DFT results

Within HSE, a monoclinic HfMnCa2O6(010) slab [P2_1/c, #14] (top layer O, then O and Ca, from the bulk band edges) is found to have an ionisation energy of 7.60 eV.
The (001) facet of orthorhombic neodymium(III) telluride (Nd2Te3) [Pnma, #62] (top layer half a layer of Nd, then Te) was studied in r2SCAN+rVV10, where its shift of the outer Nd atoms toward the vacuum, relative to the slab midplane equals -0.75 Å.
Within r2SCAN+rVV10 with HSE06 band edges, an iron-on-zinc substitution in monoclinic Zn3TeSe2 [Cc, #9] (4a site at (0.03, 0.41, 0.02)) is found to have a zero-phonon line for electron capture in charge state +1 of 1.72 eV, a lattice reorganization energy λ (e⁻ capture, initial q = +1) of 0.16 eV, an average phonon energy ⟨ħω⟩ for electron trapping at a defect of charge +1 of 21 meV, a Huang–Rhys factor (lower bound) for electron capture in the +1 charge state of 7.5, a classical barrier height Eb for radiationless electron capture at defect charge +1 of 3.85 eV and an emission maximum assuming radiative electron capture by a center of charge +1 of 1.56 eV.
The (001) surface of LaRhS3 [Pnma] (ending in S over La) was studied in r²SCAN, where its surface energy γ equals 0.89 J/m².